First-principles data

HSE12s gives ZrS2 (space group P63mc) a CBM effective mass of 0.67 m_e.